DFT results

cubic BN, uniaxial [001] strain of +2%, laterally clamped / DFT (r2SCAN) / energy difference ΔE with respect to the unstrained lattice: 5.956 meV atom⁻¹ / uniaxial stress (+ tensile, − compressive): 16.11 GPa